Calculations on Ba2 Ca1 F6 in Immm, no. 71 with optB88-vdW (remark: doubtful) yield a harmonic mean of the directional hole effective masses of 4.551 m0.

With DFT-PBEsol, we obtain for Ca1 Ga2 Ge1 Pd1(100) surface in I4mm, no. 107 (slab thickness = 8.2 Å) a mean density of states in a window of roughly ±0.2 eV centred on EF of 0.328 states/eV per atom.